Within r2SCAN, bcc W(100) with 8.1 × 10¹⁴ atoms/cm² of randomly deposited F after a post-deposition anneal (sample-averaged (N = 2), 161 Å² surface area per cell) (remark: the bare face reconstructs in this cell) is found to have a mean W-F bond length at the interface with the substrate, added-atom bonds only of 2.01 Å.